First-principles data

r2SCAN run on substitutional Be on the Zr site in amorphous ZrB2, mean over sites (remark: not checked against measurements; a learned potential made the glass; some hops differ from the host atom's; sites were chosen for an easy hop of the host's atom) finished: binding energy to a neighbouring Zr vacancy (positive if they attract) = 0.19 eV, activation energy of the vacancy hop relative to Zr's own (barrier difference less binding) = -1.24 eV
r2SCAN run on substitutional Y on the Zr site in amorphous ZrB2, mean over sites (remark: not checked against measurements; a learned potential made the glass; sites were chosen for an easy hop of the host's atom) finished: binding energy to a neighbouring Zr vacancy (positive if they attract) = 0.16 eV, barrier to hop into a neighbouring Zr vacancy = 0.92 eV, activation energy of the vacancy hop relative to Zr's own (barrier difference less binding) = -0.68 eV